Cr2TiW2N5 (space group P-6m2), P-6m2 order with 10% unlike pairs / PET-OMat-S (machine-learned potential) / formation energy: -0.66 eV/atom
Zr2PtS2Se4 (space group P3m1) / vdW-DF2 / calculated band gap: 0.33 eV
Ti₂MnIn (space group P4/mmm) / MS-B86bl / density of states within about 0.2 eV of the Fermi level: 0.408 states/eV per atom / mean Fermi velocity: 2.566 10⁵ m/s
ilmenite-type ZnSnO₃ / HSE06 / onset of strong absorption (10 per μm): 4.543 eV / reflectance at 589 nm: 10.60 % / refractive index at 589 nm: 1.966 / extinction coefficient at 589 nm: 0.000 / refractive index at 193 nm: 2.164 / extinction coefficient at 193 nm: 0.415
La₂CoIn₈ (space group P4/mmm) / HSE06 / bulk modulus: 63 GPa
MgHg4S4Se (space group Imm2) / PBEsol / shear modulus (Hill average): 15.51 GPa / Young's modulus (Hill average): 42.70 GPa / Poisson's ratio (Hill average): 0.376 / longitudinal speed of sound in a polycrystal: 3.410 km/s / transverse speed of sound in a polycrystal: 1.519 km/s / elastic Debye temperature: 173.3 K
MgHg4STe4 (space group I-4m2) / SevenNet-l3i5 (machine-learned potential) / formation energy: -0.29 eV/atom
LaGdNi₄Ga₂ (space group P6̄m2), at 12 GPa / PBEsol / magnetic moment: 0.88 μB/atom
TiMn2Fe5 (space group I4/mmm), +1.5% biaxial strain in the (001) plane / r2SCAN (remark: doubtful) / density of states within about 0.2 eV of the Fermi level: 0.817 states/eV per atom / spin polarisation near the Fermi level: -52.32 % / largest spin moment on one atom: 3.641 μB / energy relative to the unstrained cell: 3.497 meV/atom / mean in-plane stress, positive in tension: 2.142 GPa
NbMoSi₂C₄ (space group P3m1) / LDA / volume: 11.7 Å³/atom
Ni3CuInBi (space group P-6m2) / LDA / formation energy: 0.13 eV/atom
Pb₄Bi₄Se₅Te₅ (space group Pm) / r²SCAN+rVV10 / electron effective mass: 0.22 m_e